Calculated properties

Crystal; Symmetry; Method; DOS within ~0.2 eV of EF [states/eV per atom]
Y2IrAgC; P4/mmm; MS0; 0.287